First-principles data

1. YPtSi (space group P-6m2): r2SCAN meta-GGA atomic volume 20 Å³/atom
2. IrSi2As3 (space group P21/m): r2SCAN meta-GGA atomic volume 20 Å³/atom